Calculated properties

formula & case & functional & remark & VBM depth below the mean vacuum level of the two faces [eV] & electron affinity averaged over both surfaces [eV] & theoretical bandgap energy (counting any surface states) [eV] \\
\hline
M-phase (P21/c) HfO$_2$ (010) film with 6 layers of metal ions and vacuum on both sides & with 2 × (O replaced by NH) on each face per 26 Å² cell & r²SCAN+rVV10 & not checked against measurements; sensitive to the arrangement of H; the k-mesh can miss a band edge & 5.84 & 1.48 & 4.37 \\